DFT results

Formula  Symmetry  Case  Functional  Remark  Result
cubic TaFe$_{4}$Zn  F$\bar{4}$3m, No. 216  Ta-site Sc, 1 of 4 replaced  PBEsol+DMFT  -  largest lasting moment of a d shell in the paramagnet 1.125 μB; largest instantaneous moment of a d shell 2.054 μB
tetragonal NdCoSb$_{2}$  P4/nmm, No. 129  -  PBEsol+DMFT  -  largest lasting moment of a d shell in the paramagnet 0.562 μB; largest instantaneous moment of a d shell 1.460 μB; mass enhancement of the quasiparticles 1.987
tetragonal Zr$_{8}$Rh  I4/mmm, No. 139  -  PBEsol+DMFT  -  largest lasting moment of a d shell in the paramagnet 0.017 μB; largest instantaneous moment of a d shell 1.235 μB; mass enhancement of the quasiparticles 1.005
trigonal ScCoP  P31m, No. 157  neutral P vacancy (next to 6 Co and 3 Sc), 27-atom supercell  PBEsol+DMFT  -  largest lasting moment of a d shell in the paramagnet 0.513 μB; largest instantaneous moment of a d shell 1.465 μB
orthorhombic ScAg$_{2}$CoF$_{7}$  Imma, No. 74  Sc-site Ti, 1 of 4 replaced  PBEsol+DMFT  not the ground state  largest lasting moment of a d shell in the paramagnet 2.924 μB; largest instantaneous moment of a d shell 2.937 μB
orthorhombic Fe$_{7}$Co(110) surface  Fmmm, No. 69  film thickness 5.9 Å  PBEsol+DMFT  -  largest lasting moment of a d shell in the paramagnet 1.379 μB; largest instantaneous moment of a d shell 2.245 μB; mass enhancement of the quasiparticles 2.459
hexagonal Fe$_{2}$Ni$_{7}$  P$\bar{6}$2m, No. 189  -  PBEsol+DMFT  -  largest lasting moment of a d shell in the paramagnet 2.371 μB; largest instantaneous moment of a d shell 2.660 μB
cubic Cu$_{3}$CoSe$_{4}$  P$\bar{4}$3m, No. 215  -  PBEsol+DMFT  -  largest lasting moment of a d shell in the paramagnet 0.680 μB; largest instantaneous moment of a d shell 1.636 μB; mass enhancement of the quasiparticles 1.413
monoclinic MnPSe$_{4}$  C2/m, No. 12  -  PBEsol+DMFT  -  largest lasting moment of a d shell in the paramagnet 2.700 μB; largest instantaneous moment of a d shell 3.043 μB
cubic Pt$_{7}$Ni  Fm$\bar{3}$m, No. 225  -  PBEsol+DMFT  -  largest lasting moment of a d shell in the paramagnet 0.796 μB; largest instantaneous moment of a d shell 1.054 μB
orthorhombic ruthenium monoboride (RuB)  Immm, No. 71  (100)-oriented surface, film thickness 4.3 Å  PBEsol+DMFT  -  largest lasting moment of a d shell in the paramagnet 0.211 μB; largest instantaneous moment of a d shell 1.542 μB; mass enhancement of the quasiparticles 1.241
BaFe$_{2}$H$_{6}$  -  (10$\bar{1}$1)-oriented film, approximately 9 Å thick, indexed in the unit cell of the ordered structure  PBEsol+DMFT  -  largest lasting moment of a d shell in the paramagnet 2.495 μB; largest instantaneous moment of a d shell 2.688 μB
VRuMo2O10  P4  -  PBEsol+DMFT  -  largest lasting moment of a d shell in the paramagnet 0.941 μB; largest instantaneous moment of a d shell 1.611 μB
trigonal HfNb$_{3}$V$_{2}$N$_{6}$  P3m1, No. 156  -  PBEsol+DMFT  -  largest lasting moment of a d shell in the paramagnet 0.175 μB; largest instantaneous moment of a d shell 1.716 μB
tetragonal TaMoN  P4/nmm, No. 129  Mo-site Co, 1 of 8 replaced  PBEsol+DMFT  -  largest lasting moment of a d shell in the paramagnet 1.079 μB; largest instantaneous moment of a d shell 1.725 μB
orthorhombic molybdenum(III) bromide (MoBr$_{3}$)  Pmmn, No. 59  -  PBEsol+DMFT  -  largest lasting moment of a d shell in the paramagnet 2.051 μB; largest instantaneous moment of a d shell 2.452 μB
tetragonal CoFe  P4mm, No. 99  -  PBEsol+DMFT  -  largest lasting moment of a d shell in the paramagnet 2.266 μB; largest instantaneous moment of a d shell 2.588 μB
CuMn5S8  I-4m2  Ge substituting for Mn (4-fold site), 1 in 10  PBEsol+DMFT  -  largest lasting moment of a d shell in the paramagnet 3.910 μB; largest instantaneous moment of a d shell 4.032 μB
NbVGe2Sb2  No. 99  -  PBEsol+DMFT  -  largest lasting moment of a d shell in the paramagnet 0.223 μB; largest instantaneous moment of a d shell 1.872 μB
Ru4FeAl3  P4/mmm  Mn substituting for Fe, 1 in 4  PBEsol+DMFT  -  largest lasting moment of a d shell in the paramagnet 2.701 μB; largest instantaneous moment of a d shell 3.066 μB
tetragonal Tl$_{2}$MnSnTe$_{4}$  I$\bar{4}$2m, No. 121  -  PBEsol+DMFT  not the ground state  largest lasting moment of a d shell in the paramagnet 4.800 μB; largest instantaneous moment of a d shell 4.822 μB
cubic Mn$_{2}$CoIn  F$\bar{4}$3m, No. 216  neutral Mn vacancy (next to 4 Co and 4 Mn), 32-atom supercell  PBEsol+DMFT  -  largest lasting moment of a d shell in the paramagnet 3.272 μB; largest instantaneous moment of a d shell 3.495 μB
monoclinic Hf$_{2}$PtNiGe$_{2}$  Cm, No. 8  -  PBEsol+DMFT  -  largest lasting moment of a d shell in the paramagnet 0.000 μB; largest instantaneous moment of a d shell 1.016 μB
tetragonal Fe$_{2}$RhPd  P4/mmm, No. 123  -  PBEsol+DMFT  -  largest lasting moment of a d shell in the paramagnet 2.521 μB; largest instantaneous moment of a d shell 2.779 μB
orthorhombic SrLaNiO$_{4}$  Cmcm, No. 63  -  PBEsol+DMFT  -  largest lasting moment of a d shell in the paramagnet 0.535 μB; largest instantaneous moment of a d shell 1.347 μB
rhombohedral CaBi$_{2}$RuO$_{6}$  R3, No. 146  neutral Bi vacancy (site 1 of 2), 30-atom supercell  PBEsol+DMFT  -  largest lasting moment of a d shell in the paramagnet 2.401 μB; largest instantaneous moment of a d shell 2.703 μB
RhPdAs  -  (10-10) film, about 11 Å thick (on the ordered crystal's own axes), with Cu for the outermost Pd  PBEsol+DMFT  -  largest lasting moment of a d shell in the paramagnet 0.072 μB; largest instantaneous moment of a d shell 1.179 μB; mass enhancement of the quasiparticles 1.082
Cr5Ir  P4/mmm  -  PBEsol+DMFT  -  largest lasting moment of a d shell in the paramagnet 0.414 μB; largest instantaneous moment of a d shell 2.023 μB; mass enhancement of the quasiparticles 1.314
tetragonal Ti$_{2}$CrIr  P4/mmm, No. 123  neutral Ti antisite on the Ir site, 32-atom supercell  PBEsol+DMFT  -  largest lasting moment of a d shell in the paramagnet 0.650 μB; largest instantaneous moment of a d shell 2.125 μB
monoclinic vanadium tetraphosphide (VP$_{4}$)  C2/m, No. 12  (001)-oriented surface, film thickness 9.8 Å  PBEsol+DMFT  -  largest lasting moment of a d shell in the paramagnet 0.277 μB; largest instantaneous moment of a d shell 1.876 μB; mass enhancement of the quasiparticles 1.203
tetragonal MnCoPt$_{6}$  P4/mmm, No. 123  neutral Pt vacancy (next to 4 Mn and 8 Pt), 32-atom supercell  PBEsol+DMFT  not the ground state  largest lasting moment of a d shell in the paramagnet 3.993 μB; largest instantaneous moment of a d shell 4.092 μB
cubic Cr$_{23}$C$_{6}$  Fm$\bar{3}$m, No. 225  -  PBEsol+DMFT  -  largest lasting moment of a d shell in the paramagnet 0.462 μB; largest instantaneous moment of a d shell 2.077 μB